Simulation summary

At the r²SCAN with HSE06 band edges level, N on O's site in Sn3GeO8 (Immm) (site 4h at 0 0.2 0.5, in the growth that favours it most) shows a ΔEf(q = +3) with the Fermi energy at the VBM of 0.82 eV. According to DFT (r2SCAN), LaFeIn₂ intermetallic (Cmcm, No. 63) has a Néel point of 267 K, a molecular-field ordering temperature of 311 K, a Weiss temperature θW of 181 K, a magnon energy bandwidth of 88 meV, a fastest spin-wave speed of 22 km/s and a lowest magnon velocity of 15 km/s. According to DD-RSH-CAM, W on Sb's site in LaSb3O9 (Cmcm) (site 8f at 0 0.38 0.59) (remark: further charges may be stable) has a trap depth Ec − Et (0/1+) of 0.49 eV. According to DFT (r2SCAN), AgAu₂Zn₃ intermetallic (Cmmm, No. 65) has an electric field gradient (EFG) Vzz at gold nuclei of 2.96 ×10²¹ V/m², a quadrupole asymmetry parameter for gold of 0.07, a magnitude of the Au quadrupole coupling constant of 39.2 MHz and a frequency of the uppermost Au NQR line of 19.6 MHz.